Simulation summary

According to r2SCAN+U, ZnAlCrO4 (space group Imma, orthorhombic) has an energy of formation of -2.62 eV/atom.